DFT results

Task: estimate the r2SCAN+SOC result for a substitutional antimony impurity at the rhodium site in L12 Rh₃Ta (1 in every 24 substituted).
Answer: substitution energy 0.7 eV

Q: What does PET-OMAD-S (machine-learned potential) give for a substitutional bismuth impurity at the germanium site in CGeSi₆ (Amm2) (1 in every 4 substituted)?
A: The substitution energy is 1.7 eV.

Task: estimate the rev-vdW-DF2 result for a substitutional tungsten impurity at the tantalum site in AsTa (I4₁md) (1 in every 18 substituted) (remark: doubtful: it includes the strain energy of another functional's geometry).
Answer: substitution energy 1.4 eV

Q: What does DFT-r2SCAN give for a substitutional zinc impurity at the cobalt site in AgBa₂CoN (P4/mmm) (1 in every 6 substituted) (remark: doubtful: the cells may differ in a second way, such as a distortion that only some of them made, so their differences needn't come from the stated change)?
A: The substitution energy is 0.7 eV.

Q: What does vdW-DF-cx give for Ag substituting for Bi (3-fold site) in laitakarite (Bi4Se3) (R-3m) (1 in 16) (remark: doubtful: it includes the strain energy of another functional's geometry)?
A: The substitution energy is 1.3 eV.

Task: estimate the SOGGA11 result for Au substituting for Sn in Ti3Sn (Pm-3m) (1 in 8) (remark: doubtful: it includes the strain energy of another functional's geometry).
Answer: substitution energy 0.1 eV

Task: estimate the rMS-RPBEl result for a substitutional magnesium impurity at the indium site (site 4 of 5) in GaIn₅P₂Sb₄ (Pmm2) (1 in every 10 substituted) (remark: doubtful: it includes the strain energy of another functional's geometry).
Answer: substitution energy 0.1 eV

Task: estimate the DFT-HSE06 result for a substitutional yttrium impurity at the lanthanum site in rhombohedral CuLaO₃ (1 in every 8 substituted).
Answer: substitution energy 0.4 eV

Task: estimate the DFT (LDA) result for W substituting for V (site 2 of 2) in V4InC2Sb (P-6m2) (1 in 16) (remark: doubtful: it includes the strain energy of another functional's geometry).
Answer: substitution energy 0.8 eV

Task: estimate the r2SCAN+SOC result for a substitutional silver impurity at the copper site (site 3 of 4) in Cu₈Mg₃Zn (Cm) (1 in every 24 substituted) (remark: doubtful: it includes the strain energy of another functional's geometry).
Answer: substitution energy 0.4 eV

Task: estimate the TM result for a substitutional tin impurity at the aluminum site (next to 4 Rh and 4 Ru) in Al₄RhRu₃ (P4/mmm) (1 in every 16 substituted) (remark: doubtful: it includes the strain energy of another functional's geometry).
Answer: substitution energy 1.0 eV

Q: What does DFT-r2SCAN give for a substitutional iodine impurity at the selenium site (site 2 of 2) in Ge₂SbSe₃Y₆ (P-1) (1 in every 12 substituted)?
A: The substitution energy is 1.9 eV.

Task: estimate the PET-OMat-S (machine-learned potential) result for a substitutional zirconium impurity at the scandium site in GePt₅Sc₂ (Pbam) (1 in every 8 substituted).
Answer: substitution energy 0.6 eV

Task: estimate the DFT-r2SCAN result for a substitutional antimony impurity at the arsenic site (site 3 of 3) in As₄Au₃Ba₂Cu (C222) (1 in every 12 substituted).
Answer: substitution energy -0.1 eV

Task: estimate the DFT-PBEsol result for W substituting for Re in ReSTe (F-43m) (1 in 16) (remark: doubtful).
Answer: substitution energy -0.7 eV

Q: What does vdW-DF-cx give for Bi substituting for Cd in chalcopyrite CdSnAs2 (I-42d) (1 in 8) (remark: doubtful: it includes the strain energy of another functional's geometry)?
A: The substitution energy is 1.4 eV.